Computed values

With r2SCAN, we obtain for Ba2GaSn2 (space group Amm2) a density of states at the Fermi energy including spin-orbit interaction of 0.43 per eV per atom.

With r2SCAN, we obtain for Sr2Mg3Au2 (space group C2/m) a plasma energy of 4.23 eV, a vF,rms of 6.40 ×10⁵ m/s, a resistivity–mean free path product (ρλ) of 19.1 ×10⁻¹⁶ Ω m², a smallest principal plasma frequency of 3.38 eV, a maximum Drude plasma frequency of 5.05 eV and a resistivity scaling figure of merit ρλ for the best axis of 14.4 ×10⁻¹⁶ Ω m².

With r2SCAN, we obtain for Y2AuSi2 (space group C2/m) a Bader partial charge averaged over Y sites of 1.60 e, a Bader partial charge averaged over Au sites of -1.38 e and a Bader partial charge averaged over Si sites of -0.91 e.

With r2SCAN, we obtain for Sc2Hf5Zr4 (space group C2/m) an average Bader volume of Sc of 13.6 Å3, an average Bader volume of Hf of 26.0 Å3 and an average Bader volume of Zr of 24.0 Å3.